First-principles data

At the r²SCAN level, Si: the Si(001) surface with 2 B, 1 Si and 3 H added, structure d45624 shows a ΔE vs. initial structure of -0.82 eV.